{"formula": "tetragonal Ag1 Al1 Mg2 Te4", "sg": "I-42m, No. 121", "case": "Li dopant on a Mg site", "xc": "r2SCAN+rVV10, against HSE06's band edges", "deepest defect level measured from the nearest band edge [eV]": 0.41, "acceptor level above the VBM [eV]": 0.41}
{"formula": "tetragonal Ag1 Al1 Se4 Sn1", "sg": "I-4, No. 82", "case": "Be dopant on an Al site", "xc": "r2SCAN, against HSE06's band edges", "deepest defect level measured from the nearest band edge [eV]": 0.60, "acceptor level above the VBM [eV]": 0.60, "defect capture barrier E_b (classical) [eV]": 0.34, "acceptor-related photoluminescence band maximum ħω_max [eV]": 0.90}
{"formula": "monoclinic Br6 Pb1 Pt1", "sg": "C2/c, No. 15", "case": "H at an interstitial site", "xc": "r2SCAN+rVV10, against HSE06's band edges", "deepest defect level measured from the nearest band edge [eV]": 0.90, "donor ionization energy ΔE_D from the conduction band edge [eV]": 0.90, "acceptor level above the VBM [eV]": 1.63}
{"formula": "Ag2Ga2TeSe3", "sg": "C2", "case": "interstitial H", "xc": "r2SCAN+rVV10, against HSE06's band edges", "deepest defect level measured from the nearest band edge [eV]": 0.37, "donor ionization energy ΔE_D from the conduction band edge [eV]": 0.37, "acceptor level above the VBM [eV]": 1.00, "defect formation energy of interstitial hydrogen in the +1 charge state for E_F at the top of the valence band [eV]": 0.88}
{"formula": "Bi2O3", "sg": "P-421c", "case": "interstitial Ni", "xc": "r2SCAN, against HSE06's band edges", "deepest defect level measured from the nearest band edge [eV]": 0.96}
{"formula": "orthorhombic Al1 Ga1 Li2 S5 Zn1", "sg": "C222, No. 21", "case": "P dopant on a S site", "xc": "r2SCAN+rVV10, against HSE06's band edges", "deepest defect level measured from the nearest band edge [eV]": 1.78, "donor ionization energy ΔE_D from the conduction band edge [eV]": 2.79, "acceptor level above the VBM [eV]": 1.78, "defect capture barrier E_b (classical) [eV]": 1.13, "acceptor-related photoluminescence band maximum ħω_max [eV]": 1.66}
{"formula": "In8As7P", "sg": "F-43m", "case": "interstitial H", "xc": "a hydrogen-like model (on r2SCAN+rVV10's band mass)", "remark": "a hydrogen-like estimate", "deepest defect level measured from the nearest band edge [eV]": 0.00, "donor ionization energy ΔE_D from the conduction band edge [eV]": 0.00}
{"formula": "monoclinic Bi2 O2 S3 Sr2", "sg": "C2/m, No. 12", "case": "Na dopant on a Sr site", "xc": "a hydrogen-like model (on r2SCAN's band mass)", "remark": "a hydrogen-like estimate", "deepest defect level measured from the nearest band edge [eV]": 0.01, "acceptor level above the VBM [eV]": 0.01}
{"formula": "hexagonal InGaO₃", "case": "Zn dopant on a Ga site", "xc": "r2SCAN, against HSE06's band edges", "deepest defect level measured from the nearest band edge [eV]": 1.46, "dopant acceptor ionisation energy from the valence-band edge [eV]": 1.46}
{"formula": "CuZn2AlTe4", "sg": "I-42m", "case": "Li on Zn's site", "xc": "a hydrogen-like model (on r2SCAN+rVV10's band mass)", "remark": "a hydrogen-like estimate", "deepest defect level measured from the nearest band edge [eV]": 0.05, "acceptor level above the VBM [eV]": 0.05}
{"formula": "monoclinic ordered Mg₀.₅Cd₀.₅BeS₂", "sg": "Pc, No. 7", "case": "P dopant on a S site", "xc": "r2SCAN, against HSE06's band edges", "deepest defect level measured from the nearest band edge [eV]": 1.58, "acceptor level above the VBM [eV]": 1.58, "defect capture barrier E_b (classical) [eV]": 3.47, "acceptor-related photoluminescence band maximum ħω_max [eV]": 2.16}
{"formula": "Tl2ThBr6", "sg": "P21/c", "case": "Se on Br's site", "xc": "r2SCAN+rVV10, against HSE06's band edges", "deepest defect level measured from the nearest band edge [eV]": 1.39, "donor ionization energy ΔE_D from the conduction band edge [eV]": 3.55, "dopant acceptor ionisation energy from the valence-band edge [eV]": 1.39}
{"formula": "cubic Mg3 N4 W1", "sg": "I-43m, No. 217", "case": "Cu at an interstitial site", "xc": "r2SCAN, against HSE06's band edges", "deepest defect level measured from the nearest band edge [eV]": 0.59}
{"formula": "tetragonal B2 C1 S1", "sg": "I-42d, No. 122", "case": "Be dopant on a B site", "xc": "a hydrogen-like model (on r2SCAN's band mass)", "remark": "a hydrogen-like estimate", "deepest defect level measured from the nearest band edge [eV]": 0.07, "dopant acceptor ionisation energy from the valence-band edge [eV]": 0.07}
{"formula": "In4AsP3", "sg": "Amm2", "case": "interstitial H", "xc": "r2SCAN+rVV10, against HSE06's band edges", "deepest defect level measured from the nearest band edge [eV]": 0.09, "donor ionization energy ΔE_D from the conduction band edge [eV]": 0.09, "acceptor level above the VBM [eV]": 1.01, "defect formation energy of interstitial hydrogen in the +1 charge state for E_F at the top of the valence band [eV]": 0.97}
{"formula": "triclinic Ag1 Ga1 S5 Zn3", "sg": "P1, No. 1", "case": "Li dopant on a Zn site", "xc": "r2SCAN, against HSE06's band edges", "deepest defect level measured from the nearest band edge [eV]": 0.36, "acceptor level above the VBM [eV]": 0.36}
{"formula": "tetragonal Ge1 Mg1 O4 Zn1", "sg": "P4₁22, No. 91", "case": "Au at an interstitial site", "xc": "r2SCAN, against HSE06's band edges", "deepest defect level measured from the nearest band edge [eV]": 1.03}
{"formula": "tetragonal Ag2 Cd1 Ge1 Te4", "sg": "I-4, No. 82", "case": "H at an interstitial site", "xc": "r2SCAN+rVV10, against HSE06's band edges", "deepest defect level measured from the nearest band edge [eV]": 0.18, "donor ionization energy ΔE_D from the conduction band edge [eV]": 0.18, "acceptor level above the VBM [eV]": 0.64, "defect formation energy of interstitial hydrogen in the +1 charge state for E_F at the top of the valence band [eV]": 1.18}
{"formula": "monoclinic Ba1 Bi1 N1 O5", "sg": "Cm, No. 8", "case": "Si dopant on a N site", "xc": "r2SCAN, against HSE06's band edges", "deepest defect level measured from the nearest band edge [eV]": 0.89, "dopant acceptor ionisation energy from the valence-band edge [eV]": 0.89}
{"formula": "monoclinic O5 Pd1 Se2", "sg": "C2/c, No. 15", "case": "As dopant on a Se site", "xc": "r2SCAN+rVV10, against HSE06's band edges", "deepest defect level measured from the nearest band edge [eV]": 0.88, "dopant acceptor ionisation energy from the valence-band edge [eV]": 0.88}
{"formula": "triclinic Mo1 O7 Te2", "sg": "P-1, No. 2", "case": "Co at an interstitial site", "xc": "r2SCAN+rVV10, against HSE06's band edges", "deepest defect level measured from the nearest band edge [eV]": 1.88, "donor ionization energy ΔE_D from the conduction band edge [eV]": 0.65, "acceptor level above the VBM [eV]": 3.37}
{"formula": "orthorhombic Al1 In1 O4 Zn1", "sg": "Cmcm, No. 63", "case": "F at an interstitial site", "xc": "r2SCAN, against HSE06's band edges", "deepest defect level measured from the nearest band edge [eV]": 1.47, "acceptor level above the VBM [eV]": 1.47}
{"formula": "ZnBe4Se5", "sg": "P21", "case": "Li on Be's site", "xc": "r2SCAN+rVV10, against HSE06's band edges", "deepest defect level measured from the nearest band edge [eV]": 0.37, "dopant acceptor ionisation energy from the valence-band edge [eV]": 0.37}
{"formula": "orthorhombic Cd2 O3 Zn1", "sg": "Imm2, No. 44", "case": "Na dopant on a Cd site", "xc": "r2SCAN, against HSE06's band edges", "deepest defect level measured from the nearest band edge [eV]": 0.27, "acceptor level above the VBM [eV]": 0.27}
{"formula": "Hg4CdS5", "sg": "P3m1", "case": "interstitial H", "xc": "a hydrogen-like model (on r2SCAN+rVV10's band mass)", "remark": "a hydrogen-like estimate", "deepest defect level measured from the nearest band edge [eV]": 0.00, "donor ionization energy ΔE_D from the conduction band edge [eV]": 0.00}
{"formula": "Be2Al5Si2As9", "sg": "C222", "case": "Ga on Si's site", "xc": "a hydrogen-like model (on r2SCAN's band mass)", "remark": "a hydrogen-like estimate", "deepest defect level measured from the nearest band edge [eV]": 0.06, "E_A − E_V for Ga [eV]": 0.06}
{"formula": "TlInS₂-III", "case": "Cd dopant on an In site", "xc": "a hydrogen-like model (on r2SCAN+rVV10's band mass)", "remark": "a hydrogen-like estimate", "deepest defect level measured from the nearest band edge [eV]": 0.01, "dopant acceptor ionisation energy from the valence-band edge [eV]": 0.01}
{"formula": "orthorhombic Pb1 Se1", "sg": "Cmcm, No. 63", "case": "H at an interstitial site", "xc": "r2SCAN+rVV10, against HSE06's band edges", "deepest defect level measured from the nearest band edge [eV]": 0.25, "donor ionization energy ΔE_D from the conduction band edge [eV]": 0.25, "acceptor level above the VBM [eV]": 1.07, "defect formation energy of interstitial hydrogen in the +1 charge state for E_F at the top of the valence band [eV]": 0.77}
{"formula": "tetragonal Pb3 Sn1 Te4", "sg": "P4/mmm, No. 123", "case": "H at an interstitial site", "xc": "r2SCAN+rVV10, against HSE06's band edges", "deepest defect level measured from the nearest band edge [eV]": 0.31, "donor ionization energy ΔE_D from the conduction band edge [eV]": 0.31, "acceptor level above the VBM [eV]": 0.34, "defect formation energy of interstitial hydrogen in the +1 charge state for E_F at the top of the valence band [eV]": 1.43}
{"formula": "monoclinic Ga2 Te3", "sg": "Cc, No. 9", "case": "Si dopant on a Ga site", "xc": "r2SCAN+rVV10, against HSE06's band edges", "deepest defect level measured from the nearest band edge [eV]": 0.45, "ionisation energy ΔE_D of the silicon donor [eV]": 0.45, "acceptor level above the VBM [eV]": 0.90}
{"formula": "orthorhombic Ag1 B1 Cu1 Ga1 S4", "sg": "P222₁, No. 17", "case": "P dopant on a S site", "xc": "r2SCAN+rVV10, against HSE06's band edges", "deepest defect level measured from the nearest band edge [eV]": 0.49, "acceptor level above the VBM [eV]": 0.49, "defect capture barrier E_b (classical) [eV]": 9.07}
{"formula": "monoclinic Br1 Cd2 P1 Se2 Zn2", "sg": "Pc, No. 7", "case": "Li dopant on a Zn site", "xc": "r2SCAN+rVV10, against HSE06's band edges", "deepest defect level measured from the nearest band edge [eV]": 0.80, "acceptor level above the VBM [eV]": 0.80}